{"formula": "Mo grown on Mo(321) by thermal ALD from bis(ethylbenzene)molybdenum followed by O2 and then H2", "case": "doses: 10 Pa for 2 s then 100 Pa for 10 s then 100 Pa for 10 s, with 5 s purges, PhEt: ethylbenzene", "xc": "a mean-field microkinetic model on RPBE//rev-vdW-DF2 (worse than guessing on published processes)", "remark": "this model missed its lab check; every site acts as a step edge in the model; the precursor already loosens a ligand as it lands; the model has no sink for the precursor's carbon, so any that stays limits growth; saturation is unsure, as dense layers rebuild the surface; no growth of Mo, with solid Mo4O11 favoured; that may be false, as this functional puts deposition too far uphill; the lack of growth may be false, as a ligand can't leave in the model", "net growth per cycle of molybdenum at a deposition temperature of 100 °C [atoms/nm²]": 0.00, "net growth per cycle of molybdenum at a deposition temperature of 200 °C [atoms/nm²]": 0.00}